Simulation summary

Task: estimate the N12 result for a (10-10)-oriented surface of Ni2CuIn2 (space group P-3m1) (14.3 Å thick film) (remark: doubtful: it includes the strain energy of another functional's geometry).
Answer: surface energy 1.51 J/m2